reaction Al(Me-amd)(CH3)2* → Al(Me-amd)(CH3)* + CH3* on Cu(111), Me-amd: N,N'-dimethylacetamidinate by r2SCAN+rVV10//rev-vdW-DF2 (remark: this method puts whole depositions too far uphill) → reaction energy (each species adsorbed separately) -0.10 eV